First-principles data

- reaction Ru(acac)(CO)2* → Ru(acac)(CO)* + CO* on Ru(10-11), acac: acetylacetonate: harmonic transition-state theory on r²SCAN+rVV10//rev-vdW-DF2 (remark: the same calculation in rev-vdW-DF2 missed its lab check on barriers; only an estimate, as no saddle converged) log10 of the forward rate constant in s⁻¹ (200 °C) 12.3, log10 of the forward rate constant in s⁻¹ (300 °C) 12.4, log10 of the forward rate constant in s⁻¹ (400 °C) 12.4, log10 of the backward rate constant in s⁻¹ (300 °C, per site at unit coverages) 7.8
- amorphous InGaZnO4, O atom (bonded to 1 In and 2 Ga; 3.47 Å from the defect) at interstitial H (charge -1; as H on metal; nearest metals Ga at 1.8 Å, In at 2.0 Å, Zn at 2.3 Å, Ga at 2.9 Å and In at 3.2 Å): r²SCAN (remark: not checked against measurements; a learned potential made the glass; usually not the lowest form at this charge; includes a lasting rearrangement of the glass; without the cell's charged background, about 0.2 eV higher per unit of positive charge; with the core hole its sign may differ) initial-state O 1s binding-energy shift (relative to its element's mean in the defect-free film) -0.33 eV, initial-state O 1s binding-energy shift (relative to the same atom without the defect) -0.13 eV
- isolated slab of 6 cation layers cleaved from bulk α-Al₂O₃ (corundum, R-3c) along the (11-20) plane, indexed with a = 4.8 Å, b = 4.8 Å, c = 13.0 Å, coverage of 4 H₂O per 36 Å² on each surface: LDA on r²SCAN+rVV10 geometries (remark: the same calculation in r2SCAN+rVV10 missed its lab check) surface energy (mean of both faces, relative to the crystal and free H2O at 0 K) -1.09 J/m², energy change from the bare film (per H2O taken up, negative if favorable) -1.938 eV
- reaction Mo((CH3)3CN)2Cl2* + H* → Mo((CH3)3CN)2Cl* + HCl* on Mo(110): harmonic transition-state theory on RPBE//rev-vdW-DF2 (remark: probably too high; only an estimate, as no saddle converged) log10 of the forward rate constant in s⁻¹ (200 °C, per site at unit coverages) -11.9, log10 of the forward rate constant in s⁻¹ (300 °C, per site at unit coverages) -7.4, log10 of the forward rate constant in s⁻¹ (400 °C, per site at unit coverages) -4.2, log10 of the backward rate constant in s⁻¹ (300 °C, per site at unit coverages) 9.6
- fluorinated anatase TiO2(101), with 10.3 F per nm², reaction Ti* + 4 F* + Al(CH3)3(g) → Ti vacancy + TiF3(CH3)(g) + AlF(CH3)2(g) at a top Ti atom (originally bonded to 4 O and 2 F), 1.16 nm² cell: RPBE//r²SCAN+rVV10 (remark: r2SCAN+rVV10 missed its lab check on which materials etch) overall reaction energy per atom removed 1.17 eV
- amorphous In-Ga-O with In:Ga = 2:1, O atom (bonded to 4 In; 3.29 Å from the defect) at an O vacancy holding two H (charge +2; as one H on metal and a hydroxyl; the missing O was bonded to 4 In; nearest metals In at 2.1 Å, In at 2.2 Å, In at 2.3 Å, In at 2.6 Å and In at 3.6 Å): r²SCAN (remark: such values missed their lab check; a learned potential made the glass) quadrupole coupling C_Q of ¹⁷O -2.17 MHz, field-gradient asymmetry η 0.40
- (Mg, Sn)-codoped w-AlN with Mg on 4.17% and Sn on 4.17% of cation sites, fully relaxed Al₄₄Mg₂Sn₂N₄₈ supercell, one special quasi-random structure: r²SCAN+rVV10 (remark: not checked against measurements) lattice constant a 3.129 Å, lattice constant c 5.011 Å
- single substitutional Ru impurity in the surface plane of Pd(100): BEEF-vdW on rescaled rev-vdW-DF2 geometries (remark: the same calculation in rev-vdW-DF2 missed its lab check on pure metals; magnetic, but relaxed without spin) substitution energy (Ru taken from solid Ru, Pd returned to solid Pd) 1.13 eV, segregation energy (from the like site 3.9 Å deep, negative if this site is favored) 0.60 eV
- SiOCH model surface of methylated a-SiO₂ (2.8 Si-CH₃/nm², 1.4 OH/nm²), reaction O-[C4H12NSi]* + Ru(EtCp)2 → O-Ru(EtCp)* + [C4H12NSi]EtCp (Ru(EtCp)2 = bis(ethylcyclopentadienyl)ruthenium) at a full inhibitor layer of bis(dimethylamino)dimethylsilane (bound by SiMe2(NMe2)2 + H* → SiC4H12N* + C2H7N; 0.7 per nm²), simulation cell cross-section 1.45 nm²: rev-vdW-DF2//r²SCAN+rVV10 (remark: not checked against measurements; one patch of a glass that a learned potential made; the slab may have a lower form) reaction energy (from the separated reactants to the adsorbed products) 2.83 eV, reaction energy (from the separated reactants to the separated products) 3.44 eV
- Sb in place of Si at the MoSi₂(110) (tetragonal) / TiN(111) (Ti-terminated) coincidence interface, solute coverage 1 atom per 0.71 nm², 4:9 coincidence cell, 0.1° rotation, TiN strained 0.9% and 0.6%: r²SCAN (remark: not checked against measurements; an idealized interface, with no sites tried inside the TiN; the conductor would break within itself first) free-surface segregation energy from a substitutional site in bulk MoSi2 (negative if bound) (solute on the MoSi2 fracture surface) -2.59 eV
- dimerized Si(100)-(2×1) slab bearing one OH per dimer along one side of the row and one H per dimer along the other, reaction O-H* + MoO2Cl2 → O-MoO2Cl* + HCl, simulation cell cross-section 1.18 nm²: optB88-vdW//r²SCAN+rVV10 (remark: r2SCAN+rVV10 missed its lab check on barriers) activation barrier (from the adsorbed state) 0.72 eV, transition-state energy (relative to the separated reactants) -0.26 eV
- cubic AlRu (Pm-3m, #221), V substituting for Ru at the (110) antiphase boundary, fault vector 1/2[1-11], slid laterally off the ideal configuration: r²SCAN magnetic moment of V (on the site nearest the fault plane) 1.15 μB